Computed values

ZnSeO₃·H₂O [P2₁/c, #14] by r2SCAN+rVV10 => elastic constant (C44) 18.7 GPa, elastic constant (C55) 28.8 GPa, elastic constant (C66) 16.6 GPa, elastic constant (C15) -9.0 GPa, elastic constant (C25) 0.8 GPa, elastic constant (C35) -3.9 GPa
η-Nb₃Fe₃N by DFT-r2SCAN => elastic constant (C11) 389 GPa, elastic constant (C12) 132 GPa, elastic constant (C44) 108 GPa
Y₂MgF₈ [C2/m, #12] by DFT-r2SCAN => elastic constant (C44) 34.9 GPa, elastic constant (C55) 75.9 GPa, elastic constant (C66) 25.4 GPa, elastic constant (C15) -24.8 GPa, elastic constant (C25) 24.7 GPa, elastic constant (C35) 7.2 GPa
SrCdGe [Pnma, #62] by DFT-r2SCAN => elastic constant (C44) 40.8 GPa, elastic constant (C55) 33.0 GPa, elastic constant (C66) 33.9 GPa
ZrCrPt₆ [P4/mmm, #123] by DFT-r2SCAN => elastic constant (C11) 334 GPa, elastic constant (C12) 186 GPa, elastic constant (C13) 184 GPa, elastic constant (C33) 336 GPa, elastic constant (C44) 114 GPa, elastic constant (C66) 124 GPa
La3Ni2 [C2/m] by DFT-r2SCAN => elastic constant (C11) 65.4 GPa, elastic constant (C12) 33.4 GPa, elastic constant (C13) 23.6 GPa, elastic constant (C22) 76.7 GPa, elastic constant (C23) 30.3 GPa, elastic constant (C33) 61.3 GPa
Ca(N2H4)2(BH4)2 [C2/m] by r2SCAN+rVV10 => elastic constant (C44) 8.5 GPa, elastic constant (C55) 10.8 GPa, elastic constant (C66) 6.5 GPa, elastic constant (C15) -2.0 GPa, elastic constant (C25) 3.6 GPa, elastic constant (C35) 0.1 GPa
SrHf7O15 [P-1] by DFT-r2SCAN => elastic constant (C11) 197 GPa, elastic constant (C12) 139 GPa, elastic constant (C13) 107 GPa, elastic constant (C22) 301 GPa, elastic constant (C23) 97.8 GPa, elastic constant (C33) 371 GPa
C₁₂H₂₄MgO₂ [P-1, #2] by r2SCAN+rVV10 => elastic constant (C44) 6.3 GPa, elastic constant (C55) 8.2 GPa, elastic constant (C66) 7.6 GPa, elastic constant (C14) 0.2 GPa, elastic constant (C15) 2.3 GPa, elastic constant (C16) -1.1 GPa
NaGaPH [P3m1, #156] by DFT-r2SCAN => elastic constant (C11) 125 GPa, elastic constant (C12) 32.3 GPa, elastic constant (C13) 16.1 GPa, elastic constant (C33) 42.3 GPa, elastic constant (C44) 21.0 GPa, elastic constant (C14) -6.4 GPa
Sc3Al [P63/mmc] by DFT-r2SCAN => elastic constant (C11) 123 GPa, elastic constant (C12) 41.1 GPa, elastic constant (C13) 41.7 GPa, elastic constant (C33) 124 GPa, elastic constant (C44) 51.6 GPa
LaRhAl₄ [Pmma, #51] by DFT-r2SCAN => elastic constant (C11) 154 GPa, elastic constant (C12) 66.1 GPa, elastic constant (C13) 54.2 GPa, elastic constant (C22) 188 GPa, elastic constant (C23) 54.9 GPa, elastic constant (C33) 157 GPa
Ca₄Zn₃FeSi₈O₂₄ [P1, #1] by r2SCAN+U => elastic constant (C24) -18.5 GPa, elastic constant (C25) -1.4 GPa, elastic constant (C26) 13.8 GPa, elastic constant (C34) -10.5 GPa, elastic constant (C35) -15.5 GPa, elastic constant (C36) 2.5 GPa
LaRu₃Ga₂ [P6/mmm, #191] by DFT-r2SCAN => elastic constant (C11) 230 GPa, elastic constant (C12) 115 GPa, elastic constant (C13) 108 GPa, elastic constant (C33) 253 GPa, elastic constant (C44) 66.8 GPa
Ba₂MoF₇ [P1, #1] by r2SCAN+U => elastic constant (C11) 100 GPa, elastic constant (C12) 42.0 GPa, elastic constant (C13) 41.2 GPa, elastic constant (C22) 95.0 GPa, elastic constant (C23) 28.9 GPa, elastic constant (C33) 96.7 GPa
La₂SnTe₅ [Pbam, #55] by r2SCAN+rVV10 => elastic constant (C11) 82.1 GPa, elastic constant (C12) 35.1 GPa, elastic constant (C13) 48.2 GPa, elastic constant (C22) 78.9 GPa, elastic constant (C23) 42.3 GPa, elastic constant (C33) 92.8 GPa